{"compound": "Zr3FeN(110) surface", "space_group": "Cmcm", "system": "film thickness 6.2 Å", "method": "HSE", "near-Fermi-level density of states (DOS, window half-width ≈ 0.2 eV) [states/eV per atom]": 0.602}
{"compound": "MgLaYAg(110) surface", "space_group": "P4mm", "system": "film thickness 10.6 Å", "method": "vdW-DF-C09", "WF [eV]": 2.8}
{"compound": "Rh2NiSn", "space_group": "Fm-3m", "system": "Ni-site Cu, site fraction 1/8", "method": "r²SCAN", "a [angstrom]": 6.149, "mean distance between the dopant and its 8 nearest neighbours [angstrom]": 2.690, "per-atom volume change ΔV/V0 [%]": 0.456}
{"compound": "TiCoSi", "space_group": "P-62m", "method": "GGA-PBEsol", "near-Fermi-level density of states (DOS, window half-width ≈ 0.4 eV) [states/eV per atom]": 0.708}